Formula & Symmetry & Method & Remark & Formation energy [eV per atom] \\
\hline
MgSn₂ & P6̄2m & DFT (r2SCAN) & - & 0.08 \\
Mo₃Ta₂NbC₆ & P3̄m1 & DFT (r2SCAN) & - & -0.32 \\
Ga₂BAlN₃P & Pm & BLYP & - & -0.58 \\
La2Hf2O7 & C2/m & OFR2 & doubtful: it includes the strain energy of another functional's geometry & -3.55 \\
NbWSbP & Imm2 & DFT (LDA) & - & -0.28 \\
Pt₃Zn & P4/mmm & rev-vdW-DF2 & - & -0.27 \\
Pb₄GeS₄Se & R3m & r2SCAN+rVV10 & - & -0.61 \\
NbMo2C & Cmcm & DFT (r2SCAN) & - & -0.07 \\
ZnSc4Zr & P4/mmm & DFT-PBEsol & - & -0.11 \\
Hf3STe3Se2 & P1 & BEEF-vdW & - & -1.11 \\
LaRhH₆ & R3̄m & hybrid DFT (HSE06) & - & -0.58 \\
Mg₅STe₄ & I4̄m2 & DFT (r2SCAN) & - & -1.15 \\
Ni₂RhAl & P4/mmm & r2SCAN-L & - & -0.44 \\
NbS₂IBr & P1̄ & rVV10 & - & -1.00 \\
ZrTiN2 & P-6m2 & r2SCAN+D3(BJ)-ATM & - & -1.86 \\
IrZn₂Ge & P6₃/mmc & SevenNet-l3i5 (machine-learned potential) & - & -0.24 \\